When Co substituting for Si at the interstitial-type Frank partial in Si [Fd3̄m, #227] (Burgers vector 1/3⟨111⟩, line along ⟨110⟩, fault plane (111), core structure: 5/7 ring, with every atom fourfold, one defect per 15.4 Å of line) is calculated with HSE06 on r2SCAN geometries (remark: the same calculation in r2SCAN missed its lab check), the defect–dislocation interaction energy, attraction counted as positive, Fermi energy 0.19 eV above the valence band edge is 1.65 eV and the defect–dislocation interaction energy, attraction counted as positive, Fermi energy 0.8 eV above the valence band edge is 1.32 eV.

We ran DFT-r2SCAN on N substituting for C at an a-type threading edge dislocation (TED) in SiC [P6₃mc, #186] (polytype 4H, 1/3⟨11-20⟩(11̄00) slip system, ξ = [0001], minimum-energy core among those found, linear defect density of 1 per 10.1 Å) (remark: this method missed its lab check in Si; may not be converged with the cell's size; a better reconstructed core would probably bind less) and found that its defect–dislocation interaction energy, attraction counted as positive, Fermi energy 0.69 eV above the valence band edge is 1.65 eV and its defect–dislocation interaction energy, attraction counted as positive, Fermi energy 1.38 eV above the valence band edge is 2.51 eV.

We ran DFT-r2SCAN on Cu interstitial at the As-core Lomer dislocation in GaAs [F4̄3m, #216] (Burgers vector 1/2⟨110⟩, line along ⟨110⟩, glide plane (001), core structure: 5/7 ring, one defect per 16.0 Å of line) (remark: this method missed its lab check in Si; includes the potential of a charged line, which depends on the cell; the crystal between the cell's cores is strongly sheared) and found that its segregation energy to the dislocation for charge state +1, sign chosen so that positive means attraction is 0.15 eV.

We ran DFT-r2SCAN on substitutional In on the Ga site at a pure-screw threading dislocation (b = c) in GaN [P6₃mc, #186] (b = [0001], line direction [0001], lowest-energy core found, one defect every 10.4 Å along the line) (remark: this method missed its lab check in Si) and found that its segregation energy to the dislocation for charge state 0, sign chosen so that positive means attraction is 0.68 eV.

When V_Ge at the Lomer dislocation core in Ge [Fd3̄m, #227] (Burgers vector 1/2⟨110⟩, line along ⟨110⟩, glide plane (001), core structure: 5/7 ring, one defect per 16.1 Å of line) is calculated with DFT-r2SCAN (remark: this method missed its lab check in Si; the clean dislocation would itself be charged; the crystal between the cell's cores is strongly sheared), the segregation energy to the dislocation for charge state 0, sign chosen so that positive means attraction is 1.33 eV.